Computed values

## PdIrSi2 (#31)
GGA-PBE results
DOS within ~0.2 eV of EF: 0.187 states/eV per atom

## ordered Zr0.5Ti0.5I4 (#5), -1.5% biaxial strain parallel to (100), zero out-of-plane strain
HSE results
calculated minimum direct band gap: 1.999 eV